Simulation summary

[SevenNet-l3i5 (machine-learned potential)] VRh (Cmmm), +0.8% uniaxial strain along [001]: elastic strain energy = 0.402 meV/atom, σ_uniaxial (tensile > 0) = 1.163 GPa
[PET-OMat-S (machine-learned potential)] Ta₂ZrN₃ (P-62c): GH = 157.8 GPa, Young's modulus (Voigt–Reuss–Hill average) = 395.2 GPa, C11 = 452.3 GPa, C12 = 177.9 GPa, C13 = 145.5 GPa, C33 = 558.5 GPa
[rVV10] VSTe (P-6m2): net magnetic moment μ = 0.30 μ_B/atom
[PBEsol] SiGe3C6 (Cm): volume = 10.5 Å³/atom
[r2SCAN] MgInCu₄ (F-43m): density of electronic states g(E) within roughly 0.2 eV on either side of the Fermi level = 0.439 states/eV per atom, Drude ħω_p (rms average over x, y and z) = 6.913 eV, directionally averaged resistivity–mean free path product = 8.593 10⁻¹⁶ Ω m²
[PBEsol] TiNi₂Pb (Fm-3m): bulk modulus B = 159 GPa
[PET-MAD-S 1.6 (machine-learned potential)] Hg₃ZnS₂Te₂ (Pmm2): bulk modulus B = 49 GPa
[r2SCAN] Mg₂Zn₄S₅Se (P3m1): unit-cell parameter a = 3.905 angstrom, length of lattice vector c = 19.18 angstrom, calculated density = 3.600 g/cc, mean nearest-neighbour (NN) spacing = 2.364 angstrom